We ran GGA-PBEsol on ordered NiAs<sub>0.5</sub>Sb<sub>0.5</sub> in #187 and found that its D(E) averaged from about 0.4 eV below to about 0.4 eV above E<sub>F</sub> is 0.543 states/eV per atom.
When a manganese atom occupying a scandium lattice site (MnSc) in ScZrGa<sub>2</sub>Ge<sub>2</sub> in #5 (1/6 substitution) is calculated with GGA-PBEsol, the D(E) averaged from about 0.4 eV below to about 0.4 eV above E<sub>F</sub> is 0.435 states/eV per atom, the spin polarization around the Fermi energy is 2.16 %, the net μ<sub>spin</sub> per cell is 2.518 μB and the largest atomic spin magnetic moment is 2.840 μB.
We ran r²SCAN on a neutral silicon-site vacancy (VSi) (next to 3 Ge, 2 Si and 5 W) in W<sub>3</sub>GeSi<sub>5</sub> in #42 (27-atom host supercell) and found that its D(E) averaged from about 0.4 eV below to about 0.4 eV above E<sub>F</sub> is 0.328 states/eV per atom.
We ran LDA on 1T-TiS<sub>2</sub> in #164 (at a (0001) biaxial strain of +1.5%) (remark: doubtful) and found that its D(E) averaged from about 0.4 eV below to about 0.4 eV above E<sub>F</sub> is 0.233 states/eV per atom.